Calculated properties

a-InZnO (In:Zn = 1:5), O atom (bonded to 1 In and 3 Zn; 3.64 Å from the defect) at an O vacancy (charge +2; the missing O was bonded to 2 In and 2 Zn; nearest metals In at 1.8 Å, Zn at 2.2 Å, Zn at 2.5 Å, In at 2.9 Å and Zn at 3.2 Å) by LAK on r2SCAN geometries (remark: such values missed their lab check; a learned potential made the glass) => ¹⁷O quadrupole coupling constant (C_Q) 2.59 MHz
glassy Ga$_{2}$O$_{3}$, O atom (bonded to 3 Ga; 2.84 Å from the defect) at an O vacancy (charge +2; the missing O was bonded to 3 Ga; nearest metals Ga at 2.1 Å, Ga at 2.1 Å, Ga at 2.3 Å, Ga at 2.7 Å and Ga at 3.1 Å) by HSE06 on r2SCAN geometries (remark: such values missed their lab check; a learned potential made the glass) => ¹⁷O quadrupole coupling constant (C_Q) 4.79 MHz
amorphous InGaZnO4 of low density (4.75 g/cm³), O atom (bonded to 1 Ga and 2 Zn; 2.88 Å from the defect) at an O vacancy holding one H (charge +1; as H on metal; the missing O was bonded to 2 In and 1 Ga; nearest metals Ga at 1.7 Å, In at 2.0 Å, In at 2.4 Å, Ga at 3.3 Å and Zn at 3.8 Å) by LAK on r2SCAN geometries (remark: such values missed their lab check; a learned potential made the glass) => ¹⁷O quadrupole coupling constant (C_Q) 4.34 MHz
amorphous 2:1:2 indium-gallium-zinc oxide, O atom (bonded to 2 In and 1 Ga; 2.70 Å from the defect) at interstitial H (charge -1; as H on metal; nearest metals In at 1.8 Å, In at 2.0 Å, In at 3.0 Å, Ga at 3.0 Å and Zn at 3.2 Å) by HSE06 on r2SCAN geometries (remark: such values missed their lab check; a learned potential made the glass; usually not the lowest form at this charge) => ¹⁷O quadrupole coupling constant (C_Q) 5.36 MHz
amorphous 5:1:6 indium-gallium-zinc oxide, O atom (bonded to 2 In and 1 Zn; 3.26 Å from the defect) at an O vacancy (charge 0; the missing O was bonded to 1 In and 3 Zn; nearest metals In at 1.5 Å, Zn at 1.8 Å, Zn at 1.9 Å, Zn at 2.6 Å and Zn at 3.0 Å) by HSE06 on r2SCAN geometries (remark: such values missed their lab check; a learned potential made the glass) => ¹⁷O quadrupole coupling constant (C_Q) 3.59 MHz
amorphous In-Ga-Zn oxide (In:Ga:Zn = 2:1:1), O atom (bonded to 1 Ga and 3 Zn; 3.65 Å from the defect) at interstitial H (charge +1; as a hydroxyl; nearest metals Zn at 2.5 Å, Ga at 2.5 Å, In at 2.6 Å, Ga at 2.7 Å and In at 2.8 Å) by LAK on r2SCAN geometries (remark: such values missed their lab check; a learned potential made the glass) => ¹⁷O quadrupole coupling constant (C_Q) 3.54 MHz
amorphous 4:2:3 indium-gallium-zinc oxide, O atom (bonded to 3 In; 3.03 Å from the defect) at interstitial H (charge -1; as H on metal; nearest metals Zn at 1.6 Å, In at 2.1 Å, In at 2.9 Å, In at 3.0 Å and In at 3.1 Å) by r2SCAN (remark: such values missed their lab check; a learned potential made the glass; usually not the lowest form at this charge) => ¹⁷O quadrupole coupling constant (C_Q) 3.59 MHz, quadrupole asymmetry parameter η 0.48
a-InZnO (In:Zn = 1:2), O atom (bonded to 2 In and 2 Zn; 3.27 Å from the defect) at an O vacancy (charge 0; the missing O was bonded to 2 In and 2 Zn; nearest metals In at 2.0 Å, Zn at 2.0 Å, Zn at 2.1 Å, In at 2.4 Å and Zn at 3.4 Å) by LAK on r2SCAN geometries (remark: such values missed their lab check; a learned potential made the glass; it may ionize in a larger cell; the sign means little, as η is near 1) => ¹⁷O quadrupole coupling constant (C_Q) 1.07 MHz
amorphous 3:2:1 indium-gallium-zinc oxide, O atom (neighbours Ga at 1.81 Å (which has 4 O), In at 2.15 Å (6 O), In at 2.16 Å (4 O); 2.86 Å from the defect) at an O vacancy holding one H (charge -1; as H on metal; the missing O was bonded to 2 In, 1 Ga and 1 Zn; nearest metals Ga at 2.1 Å, In at 2.1 Å, Zn at 2.4 Å, In at 2.5 Å and In at 3.6 Å) by LAK on r2SCAN geometries (remark: such values missed their lab check; a learned potential made the glass; metals trap two of the electrons, and in HSE06 such forms are almost never as stable as charge +1; includes a lasting rearrangement of the glass) => ¹⁷O quadrupole coupling constant (C_Q) 4.59 MHz, quadrupole asymmetry parameter η 0.34
amorphous In-Ga-Zn oxide (In:Ga:Zn = 3:1:2), O atom (bonded to 2 In and 2 Zn at 1.98 to 2.43 Å), defect-free, quenched sample 6 by HSE06 on r2SCAN geometries (remark: such values missed their lab check; a learned potential made the glass) => ¹⁷O quadrupole coupling constant (C_Q) 3.90 MHz
amorphous In-Ga-Zn oxide (In:Ga:Zn = 3:1:1), O atom (bonded to 2 In and 1 Zn; 2.73 Å from the defect) at an O vacancy holding two H (charge 0; as two H on metals; the missing O was bonded to 2 In and 2 Zn; nearest metals Zn at 1.9 Å, In at 2.2 Å, Zn at 2.5 Å, In at 2.5 Å and Zn at 3.0 Å) by HSE06 on r2SCAN geometries (remark: such values missed their lab check; a learned potential made the glass; the sign means little, as η is near 1) => ¹⁷O quadrupole coupling constant (C_Q) 3.26 MHz
amorphous 2:3:1 indium-gallium-zinc oxide, O atom (bonded to 2 In, 1 Ga and 1 Zn; 3.82 Å from the defect) at an O vacancy holding one H (charge +1; as H on metal; the missing O was bonded to 2 In, 1 Ga and 1 Zn; nearest metals Ga at 1.8 Å, In at 2.1 Å, Zn at 2.5 Å, In at 2.5 Å and In at 3.6 Å) by HSE06 on r2SCAN geometries (remark: such values missed their lab check; a learned potential made the glass) => ¹⁷O quadrupole coupling constant (C_Q) 3.33 MHz
amorphous 1:2:1 indium-gallium-zinc oxide, O atom (bonded to 1 In and 2 Ga; 2.81 Å from the defect) at interstitial H (charge -1; as a hydroxyl; nearest metals Ga at 2.5 Å, Ga at 2.6 Å, Zn at 2.6 Å, In at 2.8 Å and Ga at 2.8 Å) by LAK on r2SCAN geometries (remark: such values missed their lab check; a learned potential made the glass; it may ionize in a larger cell; metals trap two of the electrons, and in HSE06 such forms are almost never as stable as charge +1) => ¹⁷O quadrupole coupling constant (C_Q) 4.98 MHz
amorphous 1:1:4 indium-gallium-zinc oxide, O atom (bonded to 1 Ga and 3 Zn; 3.92 Å from the defect) at interstitial H (charge -1; as a hydroxyl; nearest metals Zn at 2.3 Å, In at 2.6 Å, Ga at 2.7 Å, In at 2.8 Å and Ga at 2.8 Å) by HSE06 on r2SCAN geometries (remark: such values missed their lab check; a learned potential made the glass; it may ionize in a larger cell; metals trap two of the electrons, and in HSE06 such forms are almost never as stable as charge +1; the sign means little, as η is near 1) => ¹⁷O quadrupole coupling constant (C_Q) -3.48 MHz
amorphous 1:1:2 indium-gallium-zinc oxide, O atom (bonded to 1 In, 1 Ga and 2 Zn; 2.89 Å from the defect) at an O vacancy (charge 0; the missing O was bonded to 2 Ga and 1 Zn; nearest metals Ga at 1.4 Å, Ga at 1.4 Å, Zn at 2.1 Å, In at 3.1 Å and Zn at 3.2 Å) by HSE06 on r2SCAN geometries (remark: such values missed their lab check; a learned potential made the glass; the sign means little, as η is near 1) => ¹⁷O quadrupole coupling constant (C_Q) 2.27 MHz
a-GaZnO (Ga:Zn = 2:1), O atom (bonded to 3 Ga and 1 Zn; 3.91 Å from the defect) at interstitial H (charge -1; as a hydroxyl; nearest metals Zn at 2.4 Å, Zn at 2.5 Å, Zn at 2.6 Å, Zn at 2.8 Å and Ga at 2.8 Å) by LAK on r2SCAN geometries (remark: such values missed their lab check; a learned potential made the glass; metals trap two of the electrons, and in HSE06 such forms are almost never as stable as charge +1; includes a lasting rearrangement of the glass) => ¹⁷O quadrupole coupling constant (C_Q) -3.23 MHz